First-principles data

With DFT-r2SCAN, we obtain for an Ag dopant on a Ga site (Ag_Ga) in ordered Ga0.875Al0.125As in F-43m (site 24g of an ordered alloy, 4 As neighbours, ⟨d⟩ = 2.46 Å) a Bader charge of the Ag atom in charge state 0 of 0.10 e, a Bader charge of the Ag atom in charge state -1 of 0.08 e and a Bader charge of the Ag atom in charge state -2 of 0.05 e.